ωB97M-V//r²SCAN+rVV10 gives butylsilane adsorbed on methylated a-SiO$_{2}$ (SiOCH model) with 2.8 Si-CH$_{3}$ and 1.4 OH per nm² (1.45 nm² supercell) (remark: not checked against measurements; one patch of a glass that a learned potential made; the slab may have a lower form) a molecular adsorption energy (negative if bound) of -0.68 eV.
optB88-vdW//r²SCAN+rVV10 predicts that tricarbonyl(2,3-dimethylbutadiene)ruthenium adsorbed on a full inhibitor layer of aniline (bound by aniline → C6H6N* + ½ H2; 1.9 per nm²), less one molecule per cell, on pristine Ru(0001) (1.57 nm² supercell) (remark: not checked against measurements) has a molecular adsorption energy (negative if bound) of -3.51 eV.
ωB97M-V//r²SCAN+rVV10 gives MoO2Cl2 adsorbed on a full inhibitor layer of methanesulfonic acid (bound by MeSO3H + OH* → CH3SO3* + H2O; 3.6 per nm²) on a-Al$_{2}$O$_{3}$ with a surface OH coverage of 7.2 per nm² (1.11 nm² supercell) (remark: not checked against measurements; one patch of a glass that a learned potential made; the slab has a lower form) a molecular adsorption energy (negative if bound) of -0.98 eV.
r²SCAN+rVV10 gives pyrrole adsorbed on a-HfO$_{2}$ with a surface OH coverage of 6.7 per nm² (1.19 nm² supercell) (remark: not checked against measurements; one patch of a glass that a learned potential made) a molecular adsorption energy (negative if bound) of -0.88 eV.
r²SCAN+rVV10 predicts that MoCl5 adsorbed on a full inhibitor layer of butyl(dimethylamino)dimethylsilane (bound by SiMe2(nBu)(NMe2) → SiC8H20N* + ½ H2; 2.0 per nm²) on pristine W(110) (1.48 nm² supercell) (remark: not checked against measurements; the inhibitors move aside, over an unknown barrier) has a molecular adsorption energy (negative if bound) of -5.84 eV.
HSE06-D3(BJ)//r²SCAN+rVV10 gives bis(ethylbenzene)molybdenum adsorbed on amorphous Si$_{3}$N$_{4}$, surface groups: 4.3 NH$_{2}$/nm² + 4.3 NH/nm² (1.16 nm² supercell) (remark: not checked against measurements; a structure isn't fully relaxed; crowded by its periodic images; one patch of a glass that a learned potential made; the slab has a lower form) a molecular adsorption energy (negative if bound) of -1.17 eV.
optB88-vdW//r²SCAN+rVV10 predicts that MoO2Cl2 adsorbed on a full inhibitor layer of hexamethyldisilazane (bound by SiMe3(NHSiMe3) → Si2C6H18N* + ½ H2; 1.7 per nm²), less one molecule per cell, on bare TiN(100) (1.78 nm² cell) (remark: not checked against measurements; its electronic state is in doubt) has a molecular adsorption energy (negative if bound) of -4.58 eV.
r²SCAN+rVV10 gives MoCl5 adsorbed on a full inhibitor layer of 1,3-dimethylimidazol-2-ylidene (bound by IMe → C5H7N2* + ½ H2; 2.6 per nm²), less one molecule per cell, on pristine Mo(110) (1.54 nm² supercell) (remark: not checked against measurements) a molecular adsorption energy (negative if bound) of -5.79 eV.
rev-vdW-DF2//r²SCAN+rVV10 predicts that tetrakis(dimethylamido)hafnium adsorbed on a full inhibitor layer of trichloro(propyl)silane (bound by Si(nPr)Cl3 → SiC3H7Cl2* + Cl*; 2.0 per nm²), less one molecule per cell, on bare Cu(111) (1.48 nm² cell) (remark: not checked against measurements) has a molecular adsorption energy (negative if bound) of -1.11 eV.